{"compound": "Zn6CN2Te", "space_group": "Pmn21", "system": "+3.6% biaxial strain in the (100) plane", "method": "PBEsol", "calculated smallest direct gap [eV]": 0.561}
{"compound": "ordered ZrS0.5Se1.5", "system": "2D form", "method": "RPBE", "calculated smallest direct gap [eV]": 0.695}